At the rev-vdW-DF2 level, Cu(hfac)(vtms) adsorbed on Al/Cu-terminated θ-CuAl2(101) (hfac: hexafluoroacetylacetonate, vtms: vinyltrimethylsilane, SiC5H12) (remark: this method missed its lab check on binding energies; some starts fell apart, so it may be short-lived) shows a harmonic free energy of adsorption at 10 Pa (200 °C) of -0.73 eV, a harmonic free energy of adsorption at 10 Pa (300 °C) of -0.43 eV and a harmonic free energy of adsorption at 10 Pa (400 °C) of -0.14 eV.